Calculated properties

## a-In-Ga-Zn-O (In:Ga:Zn = 5:1:6) containing an H_i defect, average of all samples
DD-PBE0 + transition-state theory with r2SCAN prefactors results
remark: a learned potential made the glass; the activation energy is too high, to judge by measurements
log10 D_eff [cm²/s] (T = 100 °C, EF = CBM, trapping at q = -1): -15.5

## H_i in a-InGaZnO4 (quench rate 270 K/ps), number of atoms: 168, sample index: 8
HSE06 + transition-state theory with r2SCAN prefactors results
remark: a learned potential made the glass; the activation energy is too high, to judge by measurements
log10 D (cm²/s) at 100 °C, q = +1: -15.8
log10 D (cm²/s) at 200 °C, q = +1: -12.8